Within hybrid DFT (HSE06), tetragonal GePbC [I4_1md, No. 109] is found to have a computed band gap of 0.00 eV.
Within r2SCAN+D3(BJ), Zn2SeS [P-4m2] (1 + 1 superlattice) is found to have a CBM effective mass of 0.17 m0.